DFT results

Task: estimate the r2SCAN meta-GGA result for Ga<sub>4</sub>Co<sub>2</sub>Th<sub>3</sub>Ge<sub>3</sub> [Cmmm].
Answer: formation energy -0.57 eV/atom

Q: What does a learned potential, harmonic, on a structure that the potential relaxed and DFT didn't give for Be<sub>16</sub>Sc<sub>6</sub>Si<sub>7</sub> [P-6]?
A: The lowest optical phonon at Γ (negative if imaginary) by a learned potential is 65 cm⁻¹, the highest phonon at Γ without the LO shift by a learned potential is 680 cm⁻¹, the lowest phonon among the waves that double the cell (negative if imaginary) by a learned potential is 32 cm⁻¹, the most imaginary phonon (negative, or 0 if there is none) by a learned potential is 0 cm⁻¹, the top of the phonon spectrum by a learned potential is 691 cm⁻¹ and the mean phonon frequency by a learned potential is 390 cm⁻¹.